According to r²SCAN, Ti4NbGe3 (I4/mcm, No. 140) has a cell length a of 10.03 Å, a unit cell dimension c of 5.128 Å, a mass density of 6.466 g/cm³, an average nearest-neighbour interatomic distance of 2.623 Å and a shortest interatomic distance of 2.564 Å.